Task: estimate the DFT (r2SCAN) result for triclinic C<sub>14</sub>H<sub>4</sub>Te<sub>12</sub> (P-1) (on the lattice of C14H4Se12).
Answer: density of states within about 0.4 eV of the Fermi level 0.123 states/eV per atom